At the r2SCAN level, InAl8 in I4/mmm (remark: metallic, and in good metals electrons carry most of the heat) shows a B/G ratio of 2.93, a longitudinal sound velocity of 5.79 km s⁻¹, a transverse sound velocity of 2.80 km s⁻¹, an average speed of sound of 3.15 km s⁻¹, a Debye temperature of 365 K and a κL,min of 0.96 W m⁻¹ K⁻¹.
According to r2SCAN, Mg9InBi2 in P4/mmm has an Im ε_inter at ħω = 3 eV of 10 and an Im ε_inter at ħω = 5 eV of 2.3.